{"formula": "monoclinic Y4C7", "sg": "P2_1/c", "case": "p-type carriers", "xc": "r2SCAN+SOC", "remark": "The undoped crystal's own electrons and holes change the coefficient by 10 μV/K or more up to 10¹⁹ per cm³ at 900 K, and the second set's often at heavier doping and lower temperature too. Those values hang on the gap, and on giving electrons and holes the same relaxation time. r2SCAN usually makes a gap too narrow. HSE06 gives these bands a gap of 1.19 eV", "highest power factor over relaxation time (with a coefficient of at least 100 microvolt per K, 300 K) [×10¹⁰ W/(m K² s)]": 7.0}
{"formula": "Bi2Sb2Te3Se3", "sg": "R3m", "case": "electrons", "xc": "HSE06+SOC", "highest power factor over relaxation time (300 K) [×10¹⁰ W/(m K² s)]": 1.5, "highest power factor over relaxation time (600 K) [×10¹⁰ W/(m K² s)]": 4.7, "highest power factor over relaxation time (900 K) [×10¹⁰ W/(m K² s)]": 12}
{"formula": "orthorhombic NiCu2YSr2O7", "sg": "Ima2", "xc": "r²SCAN", "Curie Weiss temperature [K]": -207}
{"formula": "cubic platinum diarsenide", "sg": "Pa-3", "case": "on the r2SCAN structure", "measured": "band gap 0.55 eV", "xc": "G₀W₀@HSE06", "computed band gap [eV]": 0.56}
{"formula": "hexagonal Tb3WO9B", "sg": "P6_3", "case": "Vac_W defect", "xc": "HSE06", "remark": "further charges may be stable; 4f levels left out", "transition level above valence band (+3/0) [eV]": 1.85, "transition level below conduction band (+3/0) [eV]": 3.01, "transition level above valence band (0/-2) [eV]": 1.90, "transition level below conduction band (0/-2) [eV]": 2.96}
{"formula": "tetragonal magnesium fluoride", "case": "Ho_Mg defect, in the growth that favours it most", "xc": "r2SCAN with HSE06 band edges", "remark": "further charges may be stable", "formation energy with Fermi level in mid gap [eV]": -1.19}
{"formula": "tetragonal Zn8Pt4Sr", "sg": "I4/mmm", "xc": "r²SCAN", "field gradient Vzz (Pt) [×10²¹ V/m²]": -20.1, "field gradient's asymmetry (Pt)": 0.10}
{"formula": "orthorhombic RhMn2", "sg": "Cmcm", "xc": "r2SCAN+SOC", "magnetic anisotropy energy [meV per magnetic atom]": 0.032}
{"formula": "Zr5Al3C(0001) [P6_3/mcm] on top of Na2Se(111) [Fm-3m]", "xc": "r2SCAN+rVV10", "remark": "this method failed a lab check: work of separation", "work of separation [J/m²]": 0.57}
{"formula": "orthorhombic Ag5IrSc6", "sg": "Cmmm", "xc": "r²SCAN", "field gradient Vzz (Ir) [×10²¹ V/m²]": -4.25, "field gradient's asymmetry (Ir)": 0.45, "quadrupole coupling size (Ir) [MHz]": 83.9, "highest NQR line (Ir) [MHz]": 43.4}
{"formula": "monoclinic Mo4Nd2TlLiO16", "sg": "C2/c", "case": "Nb_Mo defect, site 8f at 0.02 0.06 0.09, in the growth that favours it most", "xc": "r2SCAN with HSE06 band edges", "remark": "further charges may be stable", "formation energy with Fermi level in mid gap [eV]": 0.57}
{"formula": "ZrRuRhPt", "sg": "Pmmm", "xc": "r²SCAN", "quadrupole coupling size (Ru) [MHz]": 32.0, "highest NQR line (Ru) [MHz]": 8.85, "field gradient Vzz (Pt) [×10²¹ V/m²]": -8.23, "field gradient's asymmetry (Pt)": 0.30}